DFT results

Calculations on the recoil ejection of Si from the surface of Si(111) with one chemisorbed hydrogen atom on every atop site (kick along the outward normal to the Si atom, which has 4 Si-Si bonds to the surface and lies 2.26 Å below the highest atom, 1.15 nm² cell at 0 K, one trajectory after a recoil of 13.28 eV) with r²SCAN molecular dynamics yield an atomic-sphere-projected spin magnetic moment of the silicon at 49.03 fs into the trajectory of 0.01 μ_B, an atomic-sphere-projected spin magnetic moment of the silicon at 60.52 fs into the trajectory of 0.43 μ_B, an atomic-sphere-projected spin magnetic moment of the silicon at 75.92 fs into the trajectory of 0.51 μ_B, an atomic-sphere-projected spin magnetic moment of the silicon at 93.03 fs into the trajectory of 0.51 μ_B and an atomic-sphere-projected spin magnetic moment of the silicon at 115.03 fs into the trajectory of 0.56 μ_B.